DFT results

Compound  Space group  Method  Logarithmic derivative of the magnetic moment with respect to volume  Bulk modulus under hydrostatic loading [GPa]
orthorhombic Rh<sub>3</sub>Co<sub>2</sub>La<sub>2</sub>B<sub>4</sub>  No. 69  r2SCAN  4.16  184